* a-InGaZnO (In:Ga:Zn = 1:4:1), O atom (neighbours Ga at 1.85 Å (which has 4 O), Ga at 1.88 Å (4 O), Ga at 1.89 Å (5 O); 3.83 Å from the defect) at an O vacancy (charge +2; the missing O was bonded to 1 In and 2 Ga; nearest metals Ga at 2.1 Å, In at 2.1 Å, Ga at 2.6 Å, Ga at 3.0 Å and In at 3.5 Å): r2SCAN ΔSCF (remark: not checked against measurements; a learned potential made the glass; without the cell's charged background, about 0.2 eV higher per unit of positive charge) ΔEB(O 1s) with respect to the pristine-film O average 0.63 eV
* amorphous InGa3Zn2O8 capped with amorphous Al2O3, O atom (bonded to 2 Ga at 1.79 to 1.93 Å and 1 In at 2.15 Å; 4.6 Å from the defect's centre; 4.6 Å into the amorphous InGa3Zn2O8 from the interface) at an O vacancy (charge 0; 6.5 Å into the amorphous InGa3Zn2O8 from the interface) in a stack: PBEsol ΔSCF on HSE06 geometries (remark: atoms' shifts narrowly missed their lab check; one small model of the interface; not converged with the cell's size) O 1s binding energy shift with respect to the same atom without the defect -0.12 eV, ΔEB^initial(O 1s) vs. the same atom without the defect -0.25 eV
* monoclinic zirconia, substitutional Cu impurity at the Zr site (Cu_Zr), charge -1, atom: O with 1 Cu at 1.82 Å and 2 Zr at 2.06 to 2.19 Å, 1.8 Å from the defect: PBEsol ΔSCF on r2SCAN geometries (remark: such values missed their lab check; the ground state's spin is unsure; less sure, as charge may have moved towards the hole) ΔEB(O 1s) relative to the same site in the perfect lattice -0.16 eV, O 1s core-level binding energy shift relative to the average over O sites in the perfect crystal -0.38 eV
* a-InGaZnO (In:Ga:Zn = 3:1:1), O atom (of a hydroxyl; neighbours In at 2.12 Å (which has 6 O), In at 2.28 Å (5 O); H at 0.984 Å; 0.98 Å from the defect) at interstitial H (charge -1; as a hydroxyl; nearest metals Ga at 2.4 Å, In at 2.5 Å, In at 2.6 Å, Ga at 2.9 Å and In at 3.1 Å): LAK ΔSCF on r2SCAN geometries (remark: a learned potential made the glass; it may ionize in a larger cell; metals trap two of the electrons, and in HSE06 such forms are almost never as stable as charge +1; includes a lasting rearrangement of the glass; without the cell's charged background, about 0.2 eV higher per unit of positive charge) ΔEB(O 1s) with respect to the pristine-film O average 0.30 eV
* a-InGaZnO (In:Ga:Zn = 3:1:2), O atom (neighbours Ga at 1.85 Å (which has 4 O), Zn at 2.00 Å (3 O), In at 2.05 Å (5 O), Zn at 2.42 Å (6 O); 2.78 Å from the defect) at an O vacancy (charge 0; the missing O was bonded to 1 In and 2 Zn; nearest metals Zn at 1.7 Å, Zn at 1.8 Å, In at 1.8 Å, In at 3.2 Å and Ga at 3.5 Å): r2SCAN ΔSCF (remark: not checked against measurements; a learned potential made the glass) ΔEB(O 1s) with respect to the pristine-film O average 0.37 eV
* monoclinic HfO2 (P21/c), Ti on Hf's site next to interstitial N, charge +3, atom: O with 1 N at 1.44 Å and 3 Hf at 2.32 to 2.34 Å, 1.4 Å from the defect: HSE06 ΔSCF on r2SCAN geometries (remark: such values missed their lab check) ΔEB(O 1s) relative to the same site in the perfect lattice 2.75 eV, O 1s core-level binding energy shift relative to the average over O sites in the perfect crystal 3.01 eV
* amorphous In-Ga-Zn oxide (In:Ga:Zn = 2:3:1), O atom (neighbours In at 2.08 Å (which has 4 O), In at 2.10 Å (6 O), In at 2.15 Å (5 O); 2.6 Å from the defect) at an O vacancy holding two H (charge 0; as two H on metals; the missing O was bonded to 2 In and 2 Ga; nearest metals Ga at 2.2 Å, In at 2.3 Å, In at 2.4 Å, Ga at 2.5 Å and In at 3.4 Å): LAK ΔSCF on r2SCAN geometries (remark: not checked against measurements; a learned potential made the glass) ΔEB(O 1s) with respect to the pristine-film O average -1.13 eV
* Hf0.5Zr0.5O2 (orthorhombic, (100) orientation) on SiO2 (amorphous), O atom (bonded to 1 Si at 1.60 Å and 1 Hf at 2.05 Å with an angle of 99°; 4.5 Å from the defect's centre; 0.9 Å into the amorphous SiO2 from the interface) at an O vacancy (charge -2; 0.4 Å into the orthorhombic Hf0.5Zr0.5O2 from the interface) in a stack: r2SCAN ΔSCF on HSE06 geometries (remark: atoms' shifts narrowly missed their lab check; one small model of the interface; the alloy is an ordered stand-in) O 1s binding energy shift with respect to the same atom without the defect -0.57 eV
* surface-hydroxylated (0001) α-Al2O3 (areal density of bridging OH = 15.3 nm⁻²), O atom (in C9H21O3Ti; bonded to C and Ti; accepting an H bond from O; one of 3 alike) of the adsorbed product of the step O-H* + Ti(OiPr)4 → O-Ti(OiPr)3* + iPrOH, coverage 0.73 per nm²: PBEsol ΔSCF on r2SCAN+rVV10 geometries (remark: not checked against measurements; the product may have lower forms) O 1s BE shift vs. O bound to C and Ti in TTIP vapor -1.43 eV
* nitrided SiO2 on Si(001), O atom (bonded to 1 P at 1.63 Å and 1 Si at 1.63 Å with an angle of 126°; bonded to the added P; 4.4 Å into the amorphous SiO2 from the other interface) at a Si dangling bond (backed by three O) with P in place of the Si (charge 0; 5.9 Å into the amorphous SiO2 from the interface) in a stack: r2SCAN ΔSCF on HSE06 geometries (remark: atoms' shifts narrowly missed their lab check; one small model of the interface) O 1s binding energy shift with respect to the same atom without the defect 0.09 eV
* a-SiO2 on a-InGaZnO4 (model 2), O atom (bonded to 1 Ga at 1.93 Å, 1 Zn at 2.07 Å and 2 In at 2.14 to 2.31 Å; 3.2 Å from the defect's centre; 3.2 Å into the amorphous InGaZnO4 from the interface) at an O vacancy with added Cl (charge +1; 6.4 Å into the amorphous InGaZnO4 from the interface) in a stack: PBEsol ΔSCF on HSE06 geometries (remark: atoms' shifts narrowly missed their lab check; one small model of the interface; includes a wider rearrangement of the stack) O 1s binding energy shift with respect to the same atom without the defect 1.04 eV, ΔEB^initial(O 1s) vs. the same atom without the defect 1.11 eV, final-state term of ΔEB(O 1s) relative to the same atom in the defect-free model -0.07 eV
* amorphous In3GaZn2O8 capped with amorphous HfO2, O atom (bonded to 3 Hf at 2.03 to 2.12 Å; 2.4 Å from the defect's centre; 3.2 Å into the amorphous HfO2 from the interface) at an O vacancy (charge 0; 5.5 Å into the amorphous HfO2 from the interface) in a stack: r2SCAN ΔSCF on HSE06 geometries (remark: atoms' shifts narrowly missed their lab check; one small model of the interface) O 1s binding energy shift with respect to the same atom without the defect 0.05 eV